Simulation summary

Calculations on orthorhombic GaN3ScY (Imm2) (at 15 GPa) with DFT (PBEsol) yield an electron effective mass of 0.32 electron masses. Calculations on triclinic BrMoTe4 (P-1) (at 2 GPa) with r2SCAN+rVV10 yield an electron effective mass of 0.37 electron masses. In experiments on SiC (R3m), the electron mass is 1 m_e (15R). With DFT (PBEsol), we obtain for 15R-carborundum an electron effective mass of 0.35 electron masses. Calculations on Tl2TeO3 (C2/m) with DFT (PBE) yield an electron effective mass of 0.59 electron masses. Calculations on tetragonal CuO6Pb2Te (I4/m) with r2SCAN+rVV10 yield an electron effective mass of 1.45 electron masses. With DFT (PBEsol), we obtain for rhombohedral Al3InO8Zn2 (R-3m) an electron effective mass of 0.30 electron masses. With PBE+D3(BJ), we obtain for orthorhombic GeO6Si2 (C222) an electron effective mass of 0.55 electron masses. Calculations on monoclinic GeO7SiY2 (Cm) (-3% uniaxial strain along [010]) with GLLB-SC yield an electron effective mass of 0.54 electron masses. Calculations on rhombohedral Al5N6Sc (R3) with GLLB-SC yield an electron effective mass of 0.34 electron masses. Calculations on monoclinic GeN8Si2Sn3 (Pm) (+1.5% biaxial strain in the (100) plane, other dimensions held) with DFT-LDA yield an electron effective mass of 0.26 electron masses. Calculations on a freestanding sheet of As2S3Sb2SeTe2 with DFT (PBEsol) yield an electron effective mass of 0.25 electron masses. With DFT (PBE), we obtain for tetragonal Se4Y2Zn (I-42m) an electron effective mass of 0.73 electron masses.